Simulation summary

0.65 µm layer of doped (1 × 10¹⁵/cm³) GeSi by VASP (mBJ) → voltage at breakdown 20.9 V, v_drift of electrons at breakdown 0.786 10⁷ cm/s, field at which the hole ionization coefficient β equals 10⁴ cm⁻¹ 0.316 MV/cm
0.7 µm of Al3InAs4, doped to 1e15 cm⁻³ by VASP (PBE) → voltage at breakdown 30.7 V, log10 of the tunneling current at the breakdown voltage -10.6 A/cm², electron ionization threshold energy 2.66 eV, field at which the hole ionization coefficient β equals 10⁴ cm⁻¹ 0.480 MV/cm
5 µm of 2H-AlGaN2, doped to 1.2e16 cm⁻³ by Quantum ESPRESSO (PBE) → voltage at breakdown 1240 V, maximum electric field at breakdown 3.11 MV/cm, log10 of the tunneling current at the breakdown voltage -4.64 A/cm², hole ionization threshold 3.90 eV
20-micrometre-thick layer of 4H BP containing 6.83 × 10¹⁵ dopant atoms per cubic centimetre by VASP (mBJ) → voltage at breakdown 628 V, maximum electric field at breakdown 1.26 MV/cm, electric field F at αe = 10⁴ cm⁻¹ 1.34 MV/cm
20 µm thick 3C-C layer with a doping concentration of 4 × 10¹⁵ cm⁻³ by Quantum ESPRESSO (PBE) → voltage at breakdown 2700 V, electric field F at αe = 10⁴ cm⁻¹ 5.72 MV/cm, hole ionization threshold 6.30 eV
2 µm of Ga2AsP, doped to 1e15 cm⁻³ by VASP (mBJ) → voltage at breakdown 86.7 V, field at which the hole ionization coefficient β equals 10⁴ cm⁻¹ 0.467 MV/cm
2H-Al3GaN4 (thickness 10 µm, doping 8e15 cm⁻³) by Quantum ESPRESSO (PBE) → voltage at breakdown 3090 V, maximum electric field at breakdown 3.94 MV/cm, log10 of the tunneling current at the breakdown voltage -6.82 A/cm², electric field F at αe = 10⁴ cm⁻¹ 5.21 MV/cm, v_drift of electrons at breakdown 0.955 10⁷ cm/s
1.55 µm layer of doped (1 × 10¹⁵/cm³) AlGaAs2 by diode avalanche simulation with ionisation coefficients from HSE06-matched PBE bands and PBE phonons → voltage at breakdown 56.9 V